Simulation summary

Calculations on SnGeSi4 (Cm) with PBEsol (remark: doubtful: the gap is so narrow that the bands may be inverted) yield a m<sub>h</sub>* (harmonic average over directions) of 0.158 mₑ.
Calculations on Ba<sub>2</sub>Nb<sub>2</sub>O<sub>15</sub>Sr<sub>3</sub>Ta<sub>2</sub> (No. 156) with vdW-DF yield a m<sub>h</sub>* (harmonic average over directions) of 1.473 mₑ.